First-principles data

TaW4Ir5 in P4/mmm by r2SCAN meta-GGA -> incompressibility 346 GPa
trigonal Cu2BaGeSe4 in #152 by r2SCAN+rVV10 -> incompressibility 54 GPa